First-principles data

unsupported (111) nanosheet comprising 6 cationic layers of orthorhombic Pca21-ZrO2, polar c axis, 1 OH⁻ and 1 H⁺ on the positive and negative faces respectively, doping 2 Al_Zr and 1 O vacancy per 46 Å², dopants at the positive-face surface cation layer
functional: r²SCAN on r²SCAN+rVV10 geometries
remark: the same calculation in r2SCAN+rVV10 missed its lab check; includes a lasting rearrangement of the host
E_seg (referenced to the film center, negative if favorable): -0.746 eV per Al

freestanding anatase (I41/amd) TiO2 (101) slab with 6 cation layers, 2×1 in-plane supercell, bare slab, 1 Al replacing Ti plus 1 F replacing O in a 39 Å² cell, dopants in the topmost cation layer
functional: r²SCAN+rVV10
remark: this method missed its lab check
E_seg (referenced to the film center, negative if favorable): -0.230 eV per Al

freestanding HfO2 membrane with (101) faces and 6 cation layers, derived from the tetragonal P42/nmc polymorph, indexed on a 3.6 × 3.6 × 5.2 Å cell, with 2 H2O taken up on each face, doped with 1 Al for Hf and 1 interstitial H per 45 Å² cell, dopants in the outermost cation layer at the face with the lower vacuum level before doping
functional: one-shot HSE06 on r²SCAN+rVV10 orbitals and geometries
remark: the same calculation in r2SCAN+rVV10 missed its lab check; the doped film is only metastable; the doped film is only metastable with the dopants in the middle
E_seg (referenced to the film center, negative if favorable): -1.484 eV per Al